The (100) surface of WNbO4 [P-421m, no. 113] (7.4 Å thick film) was studied in DFT-PBEsol, where its workfunction equals 4.86 eV.

The (001) surface of ReSTe [F-43m] (10.0 Å film) was studied in PET-OMAD-S (machine-learned potential), where its surface formation energy equals 0.55 J/m².

Within HSEsol, a neutral missing As atom (next to 3 Al and 1 Ga) in Al2GaAs3 [P3m1, no. 156] (24 atoms/cell) is found to have a computed E_gap (HOMO-LUMO) of 0.000 eV.

The (001) surface of niobium (Nb) [Im-3m, no. 229] (16.5 Å thick film) was studied in revPBE, where its workfunction equals 3.39 eV. When it is measured, the work function is 4.02 eV (bcc, single crystal, (001) face).

Within DFT-PBEsol, Nb3Ta2CN4 [I4/mmm, no. 139] is found to have an elastic constant C44 of 100.4 GPa.

Within DFT-PBEsol, the (11-20) surface of MoTaC2 [P-6m2, no. 187] (5.9 Å thick film) is found to have a DOS within ~0.2 eV of EF of 0.682 states/eV per atom.

Within DFT-PBE, a (110) film of TaC (about 8 Å thick, with Hf for the outermost Ta) (remark: doubtful) is found to have a DOS within ~0.2 eV of EF of 0.445 states/eV per atom.

Within DFT-HSE06, the neutral Si self-interstitial in ordered Ge0.0625Si0.9375 [P3m1, no. 156] (48 atoms/cell) (remark: doubtful) is found to have a total spin magnetic moment of the cell of 0.500 μ_B and a maximum atom-resolved spin moment of 0.091 μ_B.